Compound  Space group  Theory  Result
yttrium palladium aluminum germanide (Y2Pd3AlGe4)  #115  r2SCAN  average Bader volume of Y 15.7 Å³; average Bader volume of Pd 21.0 Å³; average Bader volume of Al 8.2 Å³; average Bader volume of Ge 20.0 Å³
NdMgPt intermetallic  #189  r2SCAN  reflectivity (450 nm) 49 %; reflectivity (550 nm) 61 %; reflectivity (633 nm) 58 %; reflectivity (650 nm) 57 %
NbNiPt2  Pmmn  r2SCAN  abs(CQ) for Ni 15.5 MHz; maximum nickel nuclear quadrupole resonance (NQR) frequency 7.96 MHz
tungsten silicide (WSi)  #198  r2SCAN  average Bader volume of W 15.3 Å³; average Bader volume of Si 13.4 Å³
CaScMgPt2 intermetallic  #119  r2SCAN  g(EF) 0.41 per eV per atom
C12H14O2S  #4  r2SCAN+rVV10 shifted to the HSE06 gap  static refractive index n(0) 1.77; optical permittivity ε_opt 3.15; refractive index at 589 nm 1.82; zero-frequency electronic birefringence Δn(0) 0.172; birefringence at a wavelength of 589 nm 0.197; V-number 23
Pd9Cu2Zn intermetallic  #123  r2SCAN  reflectivity (450 nm) 64 %; reflectivity (550 nm) 66 %; reflectivity (633 nm) 69 %; reflectivity (650 nm) 69 %
WMo3Se4S4  #156  r2SCAN+rVV10 shifted to the HSE06 gap  static refractive index n(0) 3.55; optical permittivity ε_opt 12.6; refractive index at 589 nm 4.42; zero-frequency electronic birefringence Δn(0) 0.776; birefringence at a wavelength of 589 nm 1.523; threshold energy for direct absorption of 1 per micrometer 1.79 eV
Mg2Zr2Ir3  R-3m  r2SCAN  reflectivity (450 nm) 42 %; reflectivity (550 nm) 49 %; reflectivity (633 nm) 54 %; reflectivity (650 nm) 53 %
Pd3Pt2In2 intermetallic  #12  r2SCAN  resistivity–mean free path product along the worst axis 16.6 ×10⁻¹⁶ Ω m²
NaBaBO3  #12  HSE06  calculated smallest direct band-gap energy Eg,dir 5.53 eV; calculated E_gap with SO coupling 5.54 eV
Co(HSeO3)2·2H2O  #14  r2SCAN+U+rVV10  average cobalt spin moment with its induced spin polarisation included 3 μB